First-principles data

* T-phase (P42/nmc) Hf0.5Zr0.5O2 (101) film with 6 layers of metal ions and vacuum on both sides, indexed on a 3.6 × 3.6 × 5.2 Å cell, Hf and Zr in alternate planes, 1×2 cell, bare, doped with 2 La for Hf and 1 O vacancy per 90 Å² cell, dopants in the second cation layer at the face with the lower vacuum level before doping: r2SCAN on r2SCAN+rVV10 geometries (remark: the same calculation in r2SCAN+rVV10 missed its lab check; the doped film is only metastable with the dopants in the middle) segregation energy from the film's middle (negative if favorable) -0.559 eV per La
* a free-standing (0001) film of 7 cation layers cut from α (corundum, R-3c) Al2O3, indexed on a 4.8 × 4.8 × 13.0 Å cell, 2×2 cell, bare, doped with 1 La for Al per 78 Å² cell, dopants in the outermost cation layer: one-shot HSE06 on r2SCAN+rVV10 orbitals and geometries (remark: the same calculation in r2SCAN+rVV10 missed its lab check) segregation energy from the film's middle (negative if favorable) -4.660 eV per La
* a free-standing (10-10) film of 6 cation layers cut from wurtzite (P63mc) AlN, 3×2 cell, bare, doped with 1 La for Al per 92 Å² cell, dopants in the second cation layer: r2SCAN+rVV10 (remark: this method missed its lab check) segregation energy from the film's middle (negative if favorable) -0.849 eV per La
* m-HfO2 (111) slab in vacuum (P21/c, 6 cation layers), clean surfaces, 1 substitutional La_Hf and 1 H interstitial in a 49 Å² lateral cell, dopants in the outermost cation layer: PBEsol on r2SCAN+rVV10 geometries (remark: the same calculation in r2SCAN+rVV10 missed its lab check) segregation energy from the film's middle (negative if favorable) -2.622 eV per La
* m-ZrO2 (001) slab in vacuum (P21/c, 6 cation layers), 2×1 cell, bare, 1 La on Zr sites and 1 F on O sites per 54 Å² cell, dopants in the second cation layer: LDA on r2SCAN+rVV10 geometries (remark: the same calculation in r2SCAN+rVV10 missed its lab check) segregation energy from the film's middle (negative if favorable) -0.360 eV per La